First-principles data

r²SCAN gives tetragonal Zn$_{2}$Pt$_{2}$Ba (I4/mmm) a ρλ along the c-axis of 21.19 10⁻¹⁶ Ω m².

PBEsol predicts that cubic Mg$_{4}$SSe$_{3}$ (Pm$\bar{3}$m) (external pressure of 3 GPa) has a min. optical phonon freq. at Γ (imag. as negative) of 79.22 1/cm, a mean phonon thermal conductivity κ$_{ph}$ at a temperature of 300 K of 12.11 W/(m K) and an average κ$_{L}$ at room temperature (isotopically pure) of 12.46 W/(m K).

PET-OMat-S+D3(BJ) (machine-learned potential) predicts that Ga2PbBr6 (R3) has a min. optical phonon freq. at Γ (imag. as negative) of 28.07 1/cm.

CHGNet 0.3.0 (machine-learned potential) predicts that L12 TiPd3 (Pm-3m) (-1.5% uniaxial strain along [111]) has a strain-induced change in total energy of 1.449 meV/atom and a longitudinal stress in uniaxial tension (+) or compression (−) of -2.067 GPa.

PBEsol gives tetragonal AuRb$_{3}$Br$_{2}$ (I4/mmm) an electron effective mass m* of 0.51 m_0.

HSE06 gives orthorhombic ZnCoZr (Cmcm) a computed band gap of 0.00 eV.

HSE06 gives monoclinic NbTa$_{3}$Cu$_{4}$O$_{12}$ (C2) a formation enthalpy of -2.17 eV/atom.

PBEsol predicts that orthorhombic Pb$_{2}$RbCsI$_{6}$ (Pmn2$_{1}$) has a formation enthalpy of -1.20 eV/atom.

SevenNet-0 (machine-learned potential) gives triclinic CdZn$_{3}$P$_{8}$ (P1) a volume of 21.1 A^3/atom.

r²SCAN gives rhombohedral Cu$_{2}$LaSi (R$\bar{3}$m) a min. optical phonon freq. at Γ (imag. as negative) of 107.5 1/cm.

r²SCAN predicts that β-lead(IV) oxide (P4$_{2}$/mnm) (+0.5% equibiaxial strain in (110)) has a strain-induced change in total energy of 0.834 meV/atom and an average in-plane normal stress (+ tensile, − compressive) of 1.875 GPa.

r2SCAN+D3(BJ) gives ordered In0.5Ga0.25Al0.25Sb (Cm) an electron effective mass m* of 0.03 m_0.

MACE-MPA-0 (machine-learned potential) predicts that Nb3CoMo4 (P4/mmm) has a formation enthalpy of 0.02 eV/atom.

HSE06 predicts that rhombohedral Hg$_{3}$Mg$_{2}$Se$_{3}$Te$_{2}$ (R3m) (+3% equibiaxial strain in (0001)) has a strain-induced change in total energy of 13.29 meV/atom and an average in-plane normal stress (+ tensile, − compressive) of 2.241 GPa.

r2SCAN+SOC predicts that tetragonal Ta$_{2}$Ge (I4/mmm) has a formation enthalpy of -0.19 eV/atom.

LDA predicts that Cs5CuSbAs (R3m) has a volume of 37.4 A^3/atom.